Within rev-vdW-DF2, the reaction Cu(hfac)(vtms)* + H* → Cu(vtms)* + Hhfac* on Cu(111) (Hhfac: hexafluoroacetylacetone (enol), hfac: hexafluoroacetylacetonate, vtms: vinyltrimethylsilane, SiC5H12) (remark: the saddle is only one stage's, and another may be higher; DFT didn't follow the whole path) is found to have a d(Cu–O) at the transition state for the bond being cleaved of 2.01 Å, a length of the forming O-H bond in the transition state of 1.31 Å, an absolute value of the transition-state imaginary frequency, frozen slab of 1270 1/cm, a q_ads(TS), net Bader charge of -0.15 e and a ZPE difference between transition state and initial state of -0.09 eV.